Calculated properties

At the r2SCAN+U level, CsCr(CO₃)₂ (R-3, no. 148) shows a F_vib(50 K) of 103 meV atom⁻¹, a F_vib(100 K) of 101 meV atom⁻¹, a F_vib(200 K) of 92 meV atom⁻¹, a F_vib(298 K) of 76 meV atom⁻¹, a F_vib(600 K) of -1 meV atom⁻¹ and a F_vib(1000 K) of -152 meV atom⁻¹.

At the r2SCAN+rVV10 level, Ag₃Bi₃MnSe₈ (R-3m, no. 166) shows a F_vib(50 K) of 17 meV atom⁻¹, a F_vib(100 K) of 10 meV atom⁻¹, a F_vib(200 K) of -21 meV atom⁻¹, a F_vib(298 K) of -63 meV atom⁻¹, a F_vib(600 K) of -236 meV atom⁻¹ and a F_vib(1000 K) of -526 meV atom⁻¹.